First-principles data

With DFT-HSE06, we obtain for the point defect Si_Al in YAlGeO5 (Pbam) (site fraction 1/4) (remark: doubtful: it includes the strain energy of another functional's geometry) a substitution energy of 3.58 eV.
Calculations on Sc substituting for Ti (12-fold site) in TiW (R3) (1 in 16) with PET-OMat-S (machine-learned potential) yield a substitution energy of 0.95 eV.
With r2SCAN+D3(BJ), we obtain for the point defect I_Se (site 1 of 2) in tantalum diselenide (Cm) (site fraction 1/24) a substitution energy of -0.03 eV.
With DFT-HSE06, we obtain for the point defect Al_Ge (5-fold site) in LaCuNiGe2 (Cmme) (site fraction 1/12) a substitution energy of 0.71 eV.
With AM05, we obtain for Al substituting for Sn in MgPbSnS3 (P3m1) (1 in 4) (remark: doubtful: it includes the strain energy of another functional's geometry) a substitution energy of -0.07 eV.
With PBEsol+D3, we obtain for the point defect S_Se (site 2 of 6) in MgCd2Se3 (Cm) (site fraction 1/12) (remark: doubtful: it includes the strain energy of another functional's geometry) a substitution energy of -0.31 eV.
With DFT-PBEsol, we obtain for Mo substituting for Nb in NbNi5 (F-43m) (1 in 4) a substitution energy of 1.23 eV.
With DFT-r2SCAN, we obtain for C substituting for Zn in ZnTe (F-43m) (1 in 16) a substitution energy of 5.79 eV.
Calculations on the point defect Mn_Hg in mercury telluride (F-43m) (site fraction 1/16) with MACE-MPA-0 (machine-learned potential) yield a substitution energy of -0.02 eV.
Calculations on the point defect Sn_In in Y3IrPdAgIn3 (P3) (site fraction 1/9) with DFT-r2SCAN yield a substitution energy of -0.17 eV.
With PET-OMat-S (machine-learned potential), we obtain for Cd substituting for Ca (16-fold site) in Ca3PdZn8 (C2/m) (1 in 9) a substitution energy of 0.55 eV.
Calculations on the point defect Sc_Mg (12-fold site) in magnesium heptaboride (Imma) (site fraction 1/4) with DFT (LDA) (remark: doubtful: it includes the strain energy of another functional's geometry) yield a substitution energy of -0.84 eV.
Calculations on S substituting for B in ThRh2B2C (I4/mmm) (1 in 10) with SevenNet-l3i5 (machine-learned potential) yield a substitution energy of 0.97 eV.
With DFT-HSE06, we obtain for the point defect Bi_Co in thortveitite-type cobalt pyrophosphate (site fraction 1/6) (remark: doubtful: it includes the strain energy of another functional's geometry) a substitution energy of 3.68 eV.
With OFR2, we obtain for the point defect Hf_Ti (8-fold site) in Ti5NiSb3 (P63/mcm) (site fraction 1/20) (remark: doubtful: it includes the strain energy of another functional's geometry) a substitution energy of 0.28 eV.
Calculations on the point defect Sr_Ba in BaTa4O6 (P4/mmm) (site fraction 1/4) with DFT-HSE06 (remark: doubtful: it includes the strain energy of another functional's geometry) yield a substitution energy of 0.23 eV.
With PET-OMat-S (machine-learned potential), we obtain for Ta substituting for Sc in ScCu5 (F-43m) (1 in 4) a substitution energy of 1.45 eV.
With DFT-HSE06, we obtain for the point defect Sr_Y (8-fold site) in Y3TaO7 (Cmcm) (site fraction 1/12) (remark: doubtful: the cell's symmetry or starting geometry may have kept it from a lower structure) a substitution energy of 4.71 eV.
With DFT-PBEsol, we obtain for I substituting for S in La3Se2S (P-3m1) (1 in 4) a substitution energy of 2.34 eV.
Calculations on the point defect Ag_Ta in Ta2GaC MAX phase (site fraction 1/16) with MACE-MPA-0 (machine-learned potential) yield a substitution energy of 2.86 eV.
With r2SCAN+SOC, we obtain for the point defect Bi_Te (next to 1 Cd and 3 Zn) in CdZnSeTe (Pm) (site fraction 1/8) (remark: doubtful: it includes the strain energy of another functional's geometry) a substitution energy of 2.15 eV.
With HSE06+D3(BJ), we obtain for the point defect Sb_Te (next to 2 Ga and 1 In) in In4Ga2Te3Se3 (Cm) (site fraction 1/9) (remark: doubtful: it includes the strain energy of another functional's geometry) a substitution energy of 1.56 eV.
With SG4, we obtain for Sn substituting for Al (next to 1 Al) in Ca5Al4 (C2/m) (1 in 16) (remark: doubtful: it includes the strain energy of another functional's geometry) a substitution energy of -1.41 eV.
Calculations on the point defect Ga_Ge (site 1 of 2) in La8Ge5Bi (I-4) (site fraction 1/10) with DFT-HSE06 yield a substitution energy of 0.94 eV.
Calculations on the point defect Cl_S (site 1 of 4) in Cd5ZnS4Se2 (P1) (site fraction 1/8) with DFT-HSE06 yield a substitution energy of 1.02 eV.
With DFT-HSE06, we obtain for titanium-site vanadium in SrTiSn3 (P63/mmc) (site fraction 1/6) a substitution energy of 0.50 eV.
Calculations on the point defect Fe_Sn in NaCl-type tin selenide (site fraction 1/16) with DFT-PBEsol yield a substitution energy of 1.82 eV.
With DFT-PBEsol, we obtain for the point defect S_N (site 2 of 2) in calcium silicon nitride (Pna21) (site fraction 1/16) a substitution energy of 2.56 eV.
Calculations on Zn substituting for Ir in IrO2 (Pa-3) (1 in 16) with DFT-r2SCAN yield a substitution energy of -0.89 eV.
With DFT-r2SCAN, we obtain for the point defect Fe_Co in SrCo2Al9 (P6/mmm) (site fraction 1/4) a substitution energy of 0.92 eV.
Calculations on P substituting for Sb (site 1 of 7) in In7GaAsSb7 (Cm) (1 in 21) with DFT-PBEsol yield a substitution energy of -0.14 eV.
Calculations on the point defect Mg_Nb in niobium monoxide (Pm-3m) (site fraction 1/12) with PET-OMAD-S (machine-learned potential) yield a substitution energy of 0.22 eV.